Compound & Symmetry & System & Functional & Remark & ²⁷Al isotropic hyperfine coupling constant [MHz] & ²⁷Al dipolar hyperfine coupling b (A∥ = a_iso + 2b) [MHz] \\
\hline
alpha-Al2O3 & R-3c & C on O's site next to Ga on Al's site, charge +1, spin 1/2, about C1 symmetry, nucleus: Al with 6 O at 1.81 to 2.00 Å, 2.93 Å from the atom with the most spin & PBEsol on HSE06 geometries & this charge is never the stable one; the isotropic part lacks core polarization & 16.4 & 1.78 \\
wurtzite AlN & P6_3mc & Li substitutional on Al, charge -1, spin 1/2, about C3v symmetry, nucleus: Al with 4 N at 1.87 to 1.91 Å, 1.89 Å from the atom with the most spin, mean of 3 alike & DD-PBE0 on HSE06 geometries & the isotropic part lacks core polarization & -26.6 & 1.01 \\